Simulation summary

Q: What does r2SCAN+rVV10 give for fluorine adatom on a clean copper (111) surface (adsorbate loading of 1.14 per nm²)?
A: The shortest bond from adsorbate F to surface Cu is 2.05 Å.